amorphous InGaZnO4 (cooled at 270 K/ps), O atom (of a hydroxyl; neighbours Zn at 2.09 Å (which has 4 O), In at 2.18 Å (5 O), In at 2.23 Å (5 O); H at 1.027 Å; 1.03 Å from the defect) at interstitial H (charge +1; as a hydroxyl; nearest metals In at 2.4 Å, In at 2.6 Å, Zn at 2.8 Å, Zn at 2.8 Å and Ga at 2.8 Å), 1 eV broadening, energy scale calibrated to ZnO's measured peak by r2SCAN with half a core hole (remark: not checked against measurements; a learned potential made the glass) -> O K-edge absorption cross section at the 1st of 4 peaks 0.77 Mb, X-ray absorption cross-section σ at the 2nd of 4 O K-edge peaks 0.89 Mb, O K-edge XANES intensity at the top of peak 3 of 4 (as a cross section) 1.22 Mb, σ_peak (O K-edge, peak 4 of 4) 0.57 Mb